When V2Pd2Pt [Immm] is calculated with DFT (r2SCAN), the density is 11.73 g/cm³, the energy above competing phases is 31 meV/atom, the cohesive energy is 5.07 eV/atom and the states at Fermi level is 0.81 per eV per atom. When Y3TiO6 [Ia-3] is calculated with r²SCAN+U, the density is 4.90 g/cm³ and the energy above competing phases is 53 meV/atom. We ran DFT (r2SCAN) on Li3WO4(OH) [P-1] and found that its density is 5.21 g/cm³, its energy above competing phases is 20 meV/atom and its cohesive energy is 5.11 eV/atom. When Cu5O7 [C2/c] is calculated with DFT (r2SCAN), the density is 6.00 g/cm³, the cohesive energy is 3.90 eV/atom and the states at Fermi level is 0.261 per eV per atom.